Calculated properties

At the PBEsol level, the (010) surface of Ga5AlP6 (Cm) (5.8 Å film) shows a ⟨dNN⟩ of 2.335 Å, a vertical distance between the film's topmost and bottommost nuclei of 4.263 Å and a minimum atomic pair distance r_min of 2.318 Å.

At the PBE+D3(BJ) level, Ga4TeSe3 (P3m1, #156) shows a lattice constant a of 3.853 Å and a c lattice constant of 16.20 Å.

At the r2SCAN level, the (010) surface of AlGa2As3 (Cmc21) (6.9 Å film) shows a surface energy σ of 0.65 J/m^2.

At the PBEsol level, a (001)-oriented surface of MnP-type PdSi (12.2-Å-thick slab) shows a near-Fermi-level density of states (DOS, window half-width ≈ 0.2 eV) of 0.401 states/eV per atom.

At the r2SCAN level, the (001) surface of PdSe2 (Pa-3) (12.7 Å film) shows a near-Fermi-level density of states (DOS, window half-width ≈ 0.2 eV) of 0.389 states/eV per atom.

According to optB88-vdW, a sheet of WMoSe4 (Pmma) (2 layers) has an electron affinity (EA) of 4.18 eV.

According to PBE, a (110)-oriented surface of MnNiAlSi (F-43m, #216) (8.0-Å-thick slab) has a net magnetic moment μ of 0.36 Bohr magnetons per atom.

According to PBE, V4Co4Sn3Si (P-43m) has a volume per atom of 15.5 Å3/atom.

At the PBE level, Al3InO6 (R3) shows a computed E_gap of 3.50 eV.

According to HSE06@PBE, a 2D form of ReAg2Cl6 (R-3, #148) (2 layers thick) has a computed E_gap of 2.47 eV.

At the LDA level, the In_Si defect in Co2FeSi (Fm-3m, #225) (1-in-8 replacement) shows a net magnetic moment of the simulation cell (spin only) of 40.07 Bohr magnetons and a maximum site-projected spin moment of 2.597 Bohr magnetons.

According to PBEsol, a film, in (110) orientation, of MgTaN2 (~9 Å slab cut parallel to the {100} planes of the cubic parent structure) has a near-Fermi-level density of states (DOS, window half-width ≈ 0.2 eV) of 0.172 states/eV per atom.

According to HSE03, zinc blende BP (F-43m, #216) has a computed widest band gap in the vicinity of the Fermi level of 1.807 eV and a computed energy gap between occupied and unoccupied states of 1.807 eV. When it is measured, the band gap is 2.0 eV (298 K).

At the r2SCAN level, a (001)-oriented surface of ReSTe (F-43m, #216) (15.3-Å-thick slab) shows a workfunction of 4.81 eV.

At the PBEsol level, the (100) surface of Mg2SnSiN4 (I-4) (9.4 Å film) shows a surface energy σ of 2.90 J/m^2.

At the LDA level, In2Ga2AlP5 (R3m, #160) shows an electron effective mass of 0.08 m_e.